LAK on r2SCAN geometries run on amorphous oxide of In and Ga in the atomic ratio 1:5, Ga atom (bonded to 5 O; to 6 O without the defect; 2.45 Å from the defect) at an O vacancy holding one H (charge -1; as H on metal; the missing O was bonded to 1 In and 2 Ga; nearest metals Ga at 1.9 Å, In at 2.0 Å, Ga at 2.4 Å, Ga at 3.4 Å and Ga at 3.6 Å) (remark: such values missed their lab check; a learned potential made the glass; metals trap two of the electrons, and in HSE06 such forms are almost never as stable as charge +1) finished: gallium-71 quadrupolar coupling C_Q = 24.4 MHz
CCSD(T)//ωB97X-D3(BJ) run on the gas-phase ion-pair formation e⁻ + BF3(NH3) → BF2(NH3)⁺ + F⁻ + e⁻ (remark: not checked against measurements; a structure keeps a stray imaginary mode) finished: thermochemical threshold E_th(0 K) = 9.39 eV
LAK on r2SCAN geometries run on low-density a-InGaZnO4 (ρ = 5.24 g/cm³), O atom (bonded to 2 In and 1 Zn; 3.57 Å from the defect) at an O vacancy (charge 0; the missing O was bonded to 1 In, 1 Ga and 1 Zn; nearest metals In at 1.4 Å, Ga at 1.4 Å, Zn at 2.6 Å, Zn at 3.4 Å and Zn at 3.5 Å) (remark: such values missed their lab check; a learned potential made the glass) finished: ¹⁷O C_Q = 3.70 MHz
LAK on r2SCAN geometries run on amorphous mixed oxide of indium, gallium and zinc in the atomic proportions 4:2:3, Zn atom (bonded to 5 O; to 4 O without the defect; 2.40 Å from the defect) at interstitial H (charge -1; as a hydroxyl; nearest metals Zn at 2.4 Å, Zn at 2.4 Å, Ga at 2.5 Å, Zn at 2.6 Å and Ga at 2.8 Å) (remark: such values missed their lab check; a learned potential made the glass; it may ionize in a larger cell; metals trap two of the electrons, and in HSE06 such forms are almost never as stable as charge +1) finished: zinc-67 quadrupolar coupling C_Q = 20.5 MHz
harmonic transition-state theory on optB88-vdW//rev-vdW-DF2 run on step Al(N(CH3)2)I2* → AlI2* + N(CH3)2* on the Al/Sc-terminated Al3Sc(111) surface (remark: the same calculation in rev-vdW-DF2 missed its lab check on barriers) finished: log10 of the forward rate coefficient in s⁻¹ at 200 °C = 4.4, log10 of the forward rate coefficient in s⁻¹ at 300 °C = 6.1, log10 of the forward rate coefficient in s⁻¹ at 400 °C = 7.2, log10 of the reverse rate constant in s⁻¹ at 300 °C, per site at unit coverages = 9.8, log10 of the reactive uptake coefficient per gas-surface collision at T = 300 °C = 0.0
HSE run on interstitial H near the interface of nitrided SiO2 on 4H-SiC(11-20), 5.3 Å into the 4H-SiC from interface 2, bonded to 1 C + 1 Si at charge +1, bonded to 4 Si at charge -1 (remark: one site in one model; a metastable level; its depth differs with its charge; this method missed its lab check) finished: Fermi level above the 4H-SiC VBM at which charge states 0 and -1 have equal formation energy = 1.23 eV, ε(0/-1) relative to the conduction band minimum of 4H-SiC, measured downward = 1.91 eV, (0/-1) charge transition level above the a-SiO2 VBM = 3.82 eV, trap level (0/-1) below E_C of a-SiO2 = 3.65 eV
r2SCAN+rVV10 run on free-standing ZrO2 slab (parent phase: polar orthorhombic Pca21, orientation: (110), cation layers: 8), polarization along c, H2O adsorbed on both sides, 5 per side per 37 Å² surface cell (remark: not checked against measurements) finished: vertical distance from cation layer 1 to cation layer 2, counted from the surface and averaged over the upper and lower faces = 1.630 Å, vertical distance from cation layer 2 to cation layer 3, counted from the surface and averaged over the upper and lower faces = 2.031 Å, vertical distance from cation layer 3 to cation layer 4, counted from the surface and averaged over the upper and lower faces = 1.623 Å, vertical distance from cation layer 4 to cation layer 5, counted from the surface and averaged over the upper and lower faces = 2.037 Å
r²SCAN run on TiAlN2 (I41/amd, tetragonal), Sn substitutional on Ti, alloy with ordered site occupancies (remark: not checked against measurements) finished: dissolution energy of Sn with elemental bulk Sn and Ti as reference states = 6.37 eV
transition-state theory on r2SCAN+rVV10 run on individual W atom on the (0001) surface of Ru (remark: this method missed its lab check on barriers) finished: surface-diffusion hop rate per path, lowest-barrier direction, 25 °C = 23 s⁻¹, surface-diffusion hop rate per path, lowest-barrier direction, 100 °C = 3700 s⁻¹, surface-diffusion hop rate per path, lowest-barrier direction, 250 °C = 1.3e+06 s⁻¹, surface-diffusion hop rate per path, lowest-barrier direction, 400 °C = 3.1e+07 s⁻¹
RPBE on r2SCAN+rVV10 geometries run on Y adatom on a free-standing h-BN monolayer with a 21.8° 5-7 grain boundary with B-B bonds (remark: not checked against measurements) finished: crossing barrier from the upper face to the lower face, with the landed adatom as initial state = 3.92 eV, through-layer migration barrier for an atom landing on the lower face, relative to its landing site = 3.92 eV
GGA-PBEsol run on AlN (wurtzite), -2% biaxially strained (0001) film, concerted polarization flip through the flat-layered hexagonal structure (remark: not checked against measurements) finished: transition-state energy for polarization switching, relative to the initial polar state = 567.5 meV per formula unit
PBEsol ΔSCF on r2SCAN+rVV10 geometries run on hydroxylated α-Al2O3(0001) surface with 15.3 bridging OH groups per nm², C atom (bonded to 3 H and In; one of 3 alike) of intact adsorbed InMe3, θ = 0.73 nm⁻² (remark: its lab check passed, but had no case like this) finished: C 1s core-level binding energy (CLBE, from the surface's pre-adsorption vacuum level, aligned to one measured peak) = 288.04 eV